DFT results

crystal	space group	method	remark	energy of mixing from MgZnO2 and MgCaO2 in the Pmmn structure [meV/atom]
Mg2CaZnO4	Pmm2	PBEsol	doubtful: the cell and its end members may not have kept one structure	27.04